DFT results

We ran r2SCAN+rVV10 on Hf<sub>3</sub>CBi<sub>2</sub> (Immm) and found that its layer spacing in the crystal is 9.30 Å and its shortest contact between layers is 4.03 Å.

When the BiSr<sub>3</sub>P (100) surface (Pnma) (2 Sr termination above Bi, from the bulk band edges) is calculated with r2SCAN+rVV10, the electron affinity is 1.43 eV.

We ran r²SCAN on the (11-1) surface of LaSc3(BO3)4 (C2/c) (ending in O over 2 O, from the bulk band edges) and found that its electron affinity is 1.88 eV.

When Li on the Sr site in Sr<sub>3</sub>Ge<sub>2</sub>B<sub>6</sub>O<sub>16</sub> (P-1) (1a site (0, 0, 0), most favorable growth conditions for the defect) is calculated with r2SCAN with HSE06 band edges (remark: further charges may be stable), the formation energy with Fermi level at valence band top (charge +1) is 2.63 eV, the formation energy with Fermi level at valence band top (charge 0) is 1.98 eV and the formation energy with Fermi level at valence band top (charge -1) is 3.92 eV.